Simulation summary

Calculations on BaSrCdAs2 [Cmc2_1] with r2SCAN+rVV10 shifted to the HSE06 gap yield a calculated onset above band gap of 0.18 eV, an onset of direct absorption at 10 per μm of 2.29 eV, a direct absorption at 589 nm of 8.4 per μm and an efficiency of an ideal solar cell 0.5 μm thick by direct absorption of 28.1 %. Calculations on RbBe2PH2 [Cmcm] with r2SCAN meta-GGA yield an electrons per atom (filled shells, Rb 4p) of 6.0, a band centre from the valence band top (filled shells, Rb 4p) of -11.11 eV, an electrons per atom (filled shells, P 3p) of 4.0, a band centre from the valence band top (filled shells, P 3p) of -1.41 eV, an electrons per atom (filled shells, H 1s) of 1.1 and a band centre from the valence band top (filled shells, H 1s) of -4.61 eV.